Within OFR2, GeSc4Se3 [Fmmm] is found to have a density of electronic states g(E) within roughly 0.4 eV on either side of the Fermi level of 0.427 states/eV per atom.
RuCo2CuRh2Al6 [Pmm2] was studied in BLYP, where its density of electronic states g(E) within roughly 0.4 eV on either side of the Fermi level equals 0.394 states/eV per atom.
Hf3Ir2Ru4Sc3 [P4/mmm] was studied in HSEsol, where its density of electronic states g(E) within roughly 0.4 eV on either side of the Fermi level equals 0.194 states/eV per atom.
Co3HgZn2Zr3 [Amm2] (Amm2 atomic arrangement with 33% mixed pairs) was studied in GGA-PBEsol, where its density of electronic states g(E) within roughly 0.4 eV on either side of the Fermi level equals 0.809 states/eV per atom, its spin polarization near the Fermi level equals -2.11 % and its maximum site-projected spin moment equals 0.340 μB.
Hf7N4Ta [P3m1] ((0001) in-plane biaxial strain of +1.6%) was studied in AM05, where its density of electronic states g(E) within roughly 0.4 eV on either side of the Fermi level equals 0.595 states/eV per atom.
Co12Mo2TaW [P-6m2] was studied in r²SCAN, where its density of electronic states g(E) within roughly 0.4 eV on either side of the Fermi level equals 0.627 states/eV per atom, its spin polarization near the Fermi level equals -4.34 % and its maximum site-projected spin moment equals 0.592 μB.
Ag2AlBa4Zn [Pmm2] (Pmm2 atomic arrangement with 0% mixed pairs) was studied in GGA-PBEsol, where its density of electronic states g(E) within roughly 0.4 eV on either side of the Fermi level equals 0.853 states/eV per atom and its E_rel (reference: Pmm2 ordering, 50% unlike pairs) equals 1.509 meV per atom.
As4Nb3Te4V [C2] (2 GPa) was studied in GGA-PBEsol, where its density of electronic states g(E) within roughly 0.4 eV on either side of the Fermi level equals 0.749 states/eV per atom and its maximum site-projected spin moment equals 0.000 μB.